compound, space group, case, method, remark, result
perovskite SrVO3, -, (110) face, r²SCAN, -, vacuum work function 4.12 eV
orthorhombic strontium hydride, -, -, derived from diffusion Monte Carlo on cohesion (with LDA's fixed nodes) and from the RPA on formation and cohesion (on r2SCAN's orbitals), -, RPA underestimation of the cohesive energy 0.09 eV/atom
ScV2O4, I41/amd, -, r2SCAN+U, -, calculated energy gap 0.30 eV
Ag2HfS3, "Cmce, orthorhombic", -, r²SCAN, -, ΔE_f -0.96 eV/atom
Ca2Pt6Si3, "P-62m, hexagonal", (21-30) face, r²SCAN, -, surface energy per unit area 1.34 J/m^2
iron trigallide (FeGa3), "P42/mnm, tetragonal", -, r²SCAN, -, bulk modulus 118 GPa
Sc12Co6Sb, "Im-3, cubic", -, r²SCAN, -, crystal density 4.65 g cm⁻³; energy above the convex hull of competing phases 42 meV atom⁻¹; crystal binding energy relative to isolated atoms 4.46 eV/atom; electronic density of states at the Fermi level N(E_F) 0.50 per eV per atom
BaCrF7, "P21/c, monoclinic", -, r2SCAN+U, the magnetic order is undecided, maximum local moment m_max 1.29 μB; saturation magnetisation μ_0M_s 0.18 T; magnitude of the spin polarisation of the Fermi-level density of states 100 %; energy by which FM order is favored over the best competing order 1 meV per magnetic atom
Zn2GeS4, "Pmn21, orthorhombic", -, r²SCAN, -, crystal density 3.70 g cm⁻³; energy above the convex hull of competing phases 15 meV atom⁻¹; crystal binding energy relative to isolated atoms 3.38 eV/atom
SmNpO4, "R-3m, rhombohedral", -, r²SCAN, 4f moments left out, magnetic moment per atom 0.33 μB/atom
KVN2, Fd-3m, -, r²SCAN, -, calculated energy gap 0.79 eV
L12 Fe3Au, -, -, r²SCAN, -, ΔE_f 0.10 eV/atom
Hg2Zn2TeSe3, C2, -, HSE06 with spin-orbit coupling, -, "E_g,dir − E_g (HSE06+SOC) 0.00 eV; decrease in the HSE06 bandgap on including SOC 0.15 eV"
Ta4Fe4Si7, "I4/mmm, tetragonal", -, r²SCAN, -, cell volume per atom 13.1 Å^3/atom
2H delafossite cuprous chromite, -, -, r2SCAN+U+rVV10, -, shear modulus 56 GPa; modulus of elasticity 153 GPa
V3P, "P42/n, tetragonal", -, r²SCAN, -, ΔE_f -0.74 eV/atom